Calculated properties

Formula  Symmetry  Functional  Remark  Formation energy [eV/atom]  experimental value
RbGd2CuS4  No. 63  PBE+U  -  -1.9  -
HfTiGe2  No. 65  PBE  doubtful: it includes the strain energy of another functional's geometry  -0.4  -
TiBrCl  P4/nmm  SCAN  doubtful: it includes the strain energy of another functional's geometry  -1.4  -
Mg3ZnS4  Cm  LDA  -  -1.3  -
Sc2AgCuCl8  No. 81  PBEsol  -  -1.5  -
Rh4CoAl3  No. 156  r2SCAN  doubtful: it includes the strain energy of another functional's geometry  -0.5  -
CoNiSi4  No. 166  MS2  doubtful: it includes the strain energy of another functional's geometry  -0.3  -
BaSeO4  No. 216  SevenNet-l3i5 (machine-learned potential)  -  -1.5  BaSeO4 (Pnma): formation enthalpy -280 kcal/mol (298 K)